Formula & Symmetry & System & Theory & Remark & Result \\
\hline
AgPdZr4 & P4/mmm & - & HISS & - & calculated band-gap energy 0.00 eV \\
C2Co4CuFeSc2 & I4/mmm & - & DFT-PBEsol & - & ΔE_f -0.25 eV atom⁻¹ \\
As2GaIn & Pmc21 & - & DFT-r2SCAN & - & density ρ 5.444 g/cm^3; mean distance to the closest neighbouring atom 2.501 angstrom; unit-cell parameter a 4.141 angstrom; length of lattice vector b 7.206 angstrom; unit-cell parameter c 6.837 angstrom; average of the 4 shortest interatomic distances from the As site 2.551 angstrom \\
Mg2Nb2Ti & I4/mmm & - & DFT-PBEsol & - & ΔE_f 0.15 eV atom⁻¹ \\
Zn8SeTe7 & P3m1 & -3% biaxial strain in the (10-10) plane & DFT-r2SCAN & - & V/N 26.8 A^3/atom \\
SnZrCl6 & R-3 & - & DFT-HSE06 & - & frequency of the lowest Γ-point optical mode (negative values denote imaginary frequencies) 27.20 cm^-1 \\
La3Sb4Y & Cmmm & - & DFT-PBEsol & - & DOS within ~0.2 eV of E_F 0.146 states/eV per atom; Voigt–Reuss–Hill shear modulus 31.81 GPa; Young's modulus (Voigt–Reuss–Hill average) 80.87 GPa; Poisson's ratio (Voigt–Reuss–Hill average) 0.271; isotropic aggregate V_P 3.987 km/s; v_t (polycrystal) 2.234 km/s \\
Sc3VO6 & R3 & - & BLYP & - & magnetic moment 0.20 μ_B/atom \\
Mg2S3Te2Zn3 & R3m & +1% axial strain in the [1-100] direction & PET-OMat-S (machine-learned potential) & - & V/N 25.2 A^3/atom \\
Cu2GaAlTe4 & I-42m & - & PET-OMAD-S+D3(BJ) (machine-learned potential) & without LO-TO splitting & highest phonon wavenumber at q = 0 (without LO–TO splitting) 331 cm^-1 \\
Ag2GeSiSr2 & P4mm & - & DFT-PBEsol & without LO-TO splitting & highest phonon wavenumber at q = 0 (without LO–TO splitting) 233 cm^-1 \\
Sc2Sn & P63/mmc & - & DFT-HSE06 & - & ΔE_f -0.59 eV atom⁻¹ \\
MgSnZnZr & Pmmm & - & PET-MAD-S 1.6 (machine-learned potential) & - & ΔE_f -0.34 eV atom⁻¹ \\
Nb4RuV & P4/mmm & - & DFT-r2SCAN & - & unit-cell parameter a 3.199 angstrom; unit-cell parameter c 9.657 angstrom; density ρ 8.797 g/cm^3; mean distance to the closest neighbouring atom 2.749 angstrom \\
GeSi9 & Imm2 & - & DFT (LDA) & - & V/N 19.9 A^3/atom \\
HgZn3Se2Te2 & R3m & +2% uniaxial strain along [1-100], other dimensions held & DFT-HSE06 & - & calculated E_g (direct) 0.429 eV; energy relative to the unstrained structure 2.770 meV/atom; uniaxial stress (tension positive) 1.581 GPa \\
BaH3ISr & C2/m & - & DFT-r2SCAN & - & density ρ 4.501 g/cm^3; mean distance to the closest neighbouring atom 2.715 angstrom; unit-cell parameter a 17.48 angstrom; length of lattice vector b 4.356 angstrom; unit-cell parameter c 7.611 angstrom; cell angle beta (conventional cell) 115.4 degrees \\
Cd4Se5Zn & I-4m2 & - & DFT-r2SCAN & - & frequency of the lowest Γ-point optical mode (negative values denote imaginary frequencies) 34.70 cm^-1; directionally averaged lattice thermal conductivity κ_L at 300 K 5.178 W/mK; lattice thermal conductivity perpendicular to the c axis at 300 K 5.614 W/mK; directionally averaged lattice thermal conductivity at 300 K without isotope scattering 5.267 W/mK \\
AlBaGaSe4 & P4/nbm & +1.5% (001) biaxial strain & DFT-PBEsol & - & energy relative to the unstrained structure 1.914 meV/atom; mean biaxial stress (tension positive) 0.843 GPa \\
OPtTi2Zr & I4/mcm & - & OFR2 & doubtful: it includes the strain energy of another functional's geometry & ΔE_f -1.60 eV atom⁻¹ \\
AlGe2Sb & I-42d & +1.6% (001) biaxial strain & DFT (LDA) & without LO-TO splitting & highest phonon wavenumber at q = 0 (without LO–TO splitting) 359 cm^-1 \\
Mg2Sn4BiAs3 & Cm & - & DFT-PBEsol & - & DOS within ~0.4 eV of E_F 0.331 states/eV per atom \\
AuGePr & P63mc & - & HSEsol & - & DOS within ~0.2 eV of E_F 0.154 states/eV per atom; near-E_F spin polarization 77.32 %; largest on-site spin moment 2.006 Bohr magnetons \\
Ni2PtSc & P4/mmm & at a pressure of 10 GPa & MS-B86bl & - & DOS within ~0.2 eV of E_F 0.571 states/eV per atom; mean carrier speed at the Fermi energy 3.082 10⁵ m/s; near-E_F spin polarization -62.60 %; largest on-site spin moment 0.379 Bohr magnetons \\